First-principles data

## ErOF (P4/nmm)
DFT (PBEsol) results
maximum local spin moment: 2.870 μ_B

## orthorhombic ordered TiSi0.5Ge0.5 (Cmmm)
DFT (PBEsol) results
average DOS within approximately ±0.2 eV of the Fermi level: 0.611 states/eV per atom
average vF: 3.389 10⁵ m/s

## orthorhombic Au3La2Si (Pmm2)
DFT (r2SCAN) results
formation energy: -0.9 eV/atom

## Ni5SiAs (P4/mmm)
SevenNet-l3i5 (machine-learned potential) results
average volume per atom: 12 Å3/atom

## orthorhombic Sn2AgNi2Pd (Cmmm), +2.4% biaxial strain in the (100) plane
hybrid DFT (HSE06) results
average volume per atom: 18 Å3/atom

## tetragonal Al2Co3Mg (P4/mmm)
SCAN results
formation energy: -0.4 eV/atom

## cubic Li3Au (Pm-3m)
DFT (PBEsol) results
average DOS within approximately ±0.2 eV of the Fermi level: 0.325 states/eV per atom

## cubic RhScLiP (F-43m)
mTASK results
mh* (harmonic average over directions): 0.257 m_0